Computed values

* alpha-aluminium oxide, defect pair of substitutional Cl on the O site and substitutional F on the O site, charge +1, spin 1/2, about C1 symmetry, nucleus: Cl with 4 Al at 2.17 to 2.30 Å, part of the defect, 3.86 Å from the atom with the most spin: HSE06 hybrid DFT (remark: this charge is never the stable one; the isotropic part lacks core polarization; in a test radical the isotropic part was over 25% off the all-electron value) ³⁵Cl HFC tensor principal component (smallest in magnitude) 37.0 MHz, ³⁵Cl A-tensor eigenvalue with the middle absolute value 37.2 MHz, ³⁵Cl principal hyperfine coupling constant of largest magnitude 41.0 MHz